{"formula": "tetragonal CoGeMn₂", "sg": "P4/mmm", "xc": "optPBE-vdW", "density of states N(E) averaged over approximately E_F ± 0.2 eV [states/eV per atom]": 0.860, "Fermi velocity averaged over the Fermi surface [10⁵ m/s]": 2.098, "degree of spin polarisation around E_F [%]": -23.89, "largest local spin magnetic moment μ_spin [μB]": 2.293, "magnetocrystalline anisotropy energy (MAE, easy axis positive) [meV per atom]": 0.123, "magnetocrystalline anisotropy energy density (positive for an easy axis) [MJ/m³]": 1.623}
{"formula": "monoclinic CuSb", "sg": "P2₁/m", "case": "under 2 GPa pressure", "xc": "DFT-PBEsol", "density of states N(E) averaged over approximately E_F ± 0.2 eV [states/eV per atom]": 0.397, "Fermi velocity averaged over the Fermi surface [10⁵ m/s]": 9.821}
{"formula": "rhombohedral Bi₂MgSn₂", "sg": "R3̄m", "xc": "LDA (VWN)", "density of states N(E) averaged over approximately E_F ± 0.2 eV [states/eV per atom]": 0.348}
{"formula": "hexagonal C40 Si₂Ti", "case": "under 1.5 GPa pressure", "xc": "HLE17", "density of states N(E) averaged over approximately E_F ± 0.2 eV [states/eV per atom]": 0.437}
{"formula": "orthorhombic CoIrRhV", "sg": "Pmmm", "xc": "v2-sregTM", "density of states N(E) averaged over approximately E_F ± 0.2 eV [states/eV per atom]": 0.558, "Fermi velocity averaged over the Fermi surface [10⁵ m/s]": 4.268}
{"formula": "RePtS3Se", "sg": "P3m1", "case": "on the lattice of TaPtS3Se", "xc": "DFT (LDA)", "density of states N(E) averaged over approximately E_F ± 0.2 eV [states/eV per atom]": 0.721, "degree of spin polarisation around E_F [%]": 29.30, "largest local spin magnetic moment μ_spin [μB]": 0.535}
{"formula": "MgSn3N4", "sg": "Pm-3m", "xc": "TM", "density of states N(E) averaged over approximately E_F ± 0.2 eV [states/eV per atom]": 0.209}
{"formula": "delta′-NTi₂", "case": "biaxially strained by +0.75% in the (110) plane", "xc": "DFT-r2SCAN", "density of states N(E) averaged over approximately E_F ± 0.2 eV [states/eV per atom]": 0.420, "strain energy [meV per atom]": 1.189, "average in-plane stress (σ_xx + σ_yy)/2 (tensile > 0) [GPa]": 2.232}
{"formula": "rock-salt CTi", "sg": "Fm3̄m", "case": "uniaxial [110] strain of +1%", "xc": "DFT-r2SCAN", "density of states N(E) averaged over approximately E_F ± 0.2 eV [states/eV per atom]": 0.128, "strain energy [meV per atom]": 1.308, "uniaxial stress (tension positive) [GPa]": 4.385}
{"formula": "tetragonal Co₂InMg", "sg": "P4/mmm", "xc": "mBEEF", "density of states N(E) averaged over approximately E_F ± 0.2 eV [states/eV per atom]": 0.464, "Fermi velocity averaged over the Fermi surface [10⁵ m/s]": 4.724}
{"formula": "tetragonal Co₃MoPt₄", "sg": "I4/mmm", "xc": "vdW-DF", "density of states N(E) averaged over approximately E_F ± 0.2 eV [states/eV per atom]": 1.232, "degree of spin polarisation around E_F [%]": -31.85, "largest local spin magnetic moment μ_spin [μB]": 1.880}
{"formula": "orthorhombic Mn₃Ni₅", "sg": "Cmmm", "xc": "DFT-r2SCAN", "density of states N(E) averaged over approximately E_F ± 0.2 eV [states/eV per atom]": 0.450, "degree of spin polarisation around E_F [%]": -28.38, "largest local spin magnetic moment μ_spin [μB]": 3.634}
{"formula": "L12 TiCo3", "sg": "Pm-3m", "case": "+1.5% uniaxial strain along [111], other dimensions held", "xc": "DFT-r2SCAN", "remark": "doubtful", "density of states N(E) averaged over approximately E_F ± 0.2 eV [states/eV per atom]": 0.840, "Fermi velocity averaged over the Fermi surface [10⁵ m/s]": 2.759, "degree of spin polarisation around E_F [%]": -92.44, "largest local spin magnetic moment μ_spin [μB]": 1.292, "strain energy [meV per atom]": 2.668, "uniaxial stress (tension positive) [GPa]": 5.478}
{"formula": "tetragonal Ba₂HgNRu", "sg": "P4/mmm", "xc": "DFT-PBEsol", "density of states N(E) averaged over approximately E_F ± 0.2 eV [states/eV per atom]": 0.509, "Voigt–Reuss–Hill shear modulus [GPa]": 30.17, "Hill-averaged Young's modulus [GPa]": 78.28, "elastic stiffness c11 [GPa]": 103.5, "elastic stiffness c12 [GPa]": 16.28, "elastic stiffness c13 [GPa]": 31.46}
{"formula": "tetragonal RuTa₄", "sg": "I4/m", "xc": "DFT-PBEsol", "density of states N(E) averaged over approximately E_F ± 0.2 eV [states/eV per atom]": 0.629, "Voigt–Reuss–Hill shear modulus [GPa]": 83.19, "Hill-averaged Young's modulus [GPa]": 223.3, "elastic stiffness c11 [GPa]": 331.9, "elastic stiffness c12 [GPa]": 171.5, "elastic stiffness c13 [GPa]": 192.9}
{"formula": "CrMn3Ni2", "sg": "Amm2", "case": "at 8 GPa", "xc": "DFT-r2SCAN", "density of states N(E) averaged over approximately E_F ± 0.2 eV [states/eV per atom]": 1.205}
{"formula": "orthorhombic CaIrPtSn₄Sr", "sg": "Amm2", "case": "biaxially strained by +1% in the (001) plane", "xc": "optB88-vdW", "density of states N(E) averaged over approximately E_F ± 0.2 eV [states/eV per atom]": 0.409}
{"formula": "orthorhombic AlMo₅Ti", "sg": "Fmm2", "xc": "HSE12", "density of states N(E) averaged over approximately E_F ± 0.2 eV [states/eV per atom]": 0.463}
{"formula": "orthorhombic CCePRu₂", "sg": "Cmcm", "case": "+2.25% (001) biaxial strain, out-of-plane dimension fixed", "xc": "DFT-PBEsol", "density of states N(E) averaged over approximately E_F ± 0.2 eV [states/eV per atom]": 1.330, "strain energy [meV per atom]": 20.86, "average in-plane stress (σ_xx + σ_yy)/2 (tensile > 0) [GPa]": 9.788}
{"formula": "rhombohedral Ag₂BaSi", "sg": "R3m", "case": "in the BaCu₂Si lattice", "xc": "r2SCAN+rVV10", "density of states N(E) averaged over approximately E_F ± 0.2 eV [states/eV per atom]": 0.557, "Fermi velocity averaged over the Fermi surface [10⁵ m/s]": 5.074}
{"formula": "TaPt2S4Te2", "sg": "C2/m", "case": "+4.5% biaxial strain in the (001) plane, other dimensions held", "xc": "DFT-r2SCAN", "density of states N(E) averaged over approximately E_F ± 0.2 eV [states/eV per atom]": 0.499, "strain energy [meV per atom]": 41.28, "average in-plane stress (σ_xx + σ_yy)/2 (tensile > 0) [GPa]": 5.828}
{"formula": "V5S2", "sg": "I4/mmm", "xc": "HSE06+D3(BJ)", "density of states N(E) averaged over approximately E_F ± 0.2 eV [states/eV per atom]": 0.438}
{"formula": "tetragonal MoNb₃Ru₂", "sg": "P4/mmm", "xc": "GAM", "remark": "doubtful", "density of states N(E) averaged over approximately E_F ± 0.2 eV [states/eV per atom]": 0.801}
{"formula": "Pb2CGe", "sg": "R3m", "case": "+0.75% uniaxial strain along [0001]", "xc": "DFT-r2SCAN", "density of states N(E) averaged over approximately E_F ± 0.2 eV [states/eV per atom]": 0.232, "Fermi velocity averaged over the Fermi surface [10⁵ m/s]": 5.763, "strain energy [meV per atom]": 0.360, "uniaxial stress (tension positive) [GPa]": 0.708}
{"formula": "Ta5Rh", "sg": "Cmmm", "case": "+1% uniaxial strain along [100]", "xc": "DFT (LDA)", "density of states N(E) averaged over approximately E_F ± 0.2 eV [states/eV per atom]": 0.732}
{"formula": "V3CrC4", "sg": "P4/mmm", "xc": "DFT-r2SCAN", "density of states N(E) averaged over approximately E_F ± 0.2 eV [states/eV per atom]": 0.612, "Voigt–Reuss–Hill shear modulus [GPa]": 214.4, "Hill-averaged Young's modulus [GPa]": 527.7, "elastic stiffness c11 [GPa]": 606.0, "elastic stiffness c12 [GPa]": 205.6, "elastic stiffness c13 [GPa]": 164.2}
{"formula": "tetragonal AlNb₂Ti", "sg": "P4₂/mmc", "case": "in the TiNb₂Sn lattice", "xc": "PBEsol+SOC", "density of states N(E) averaged over approximately E_F ± 0.2 eV [states/eV per atom]": 1.526}
{"formula": "TiFe2Al", "sg": "P4/mmm", "case": "-0.75% biaxial strain in the (100) plane", "xc": "DFT-PBEsol", "density of states N(E) averaged over approximately E_F ± 0.2 eV [states/eV per atom]": 1.129, "Fermi velocity averaged over the Fermi surface [10⁵ m/s]": 1.957, "degree of spin polarisation around E_F [%]": -47.26, "largest local spin magnetic moment μ_spin [μB]": 0.341, "strain energy [meV per atom]": 1.545, "average in-plane stress (σ_xx + σ_yy)/2 (tensile > 0) [GPa]": -2.807}
{"formula": "Pd2Pt6In", "sg": "Imm2", "case": "+2.25% biaxial strain in the (100) plane", "xc": "r2SCAN+SOC", "density of states N(E) averaged over approximately E_F ± 0.2 eV [states/eV per atom]": 0.940}
{"formula": "trigonal ReS₄Sn", "sg": "P3m1", "xc": "optB88-vdW", "density of states N(E) averaged over approximately E_F ± 0.2 eV [states/eV per atom]": 0.338}
{"formula": "tetragonal C₂CaFe₂", "sg": "I4/mmm", "case": "under 2 GPa pressure", "xc": "MS0", "density of states N(E) averaged over approximately E_F ± 0.2 eV [states/eV per atom]": 0.506}
{"formula": "cubic K₂LaO₆Ru", "sg": "Fm3̄m", "xc": "BEEF-vdW", "density of states N(E) averaged over approximately E_F ± 0.2 eV [states/eV per atom]": 0.549}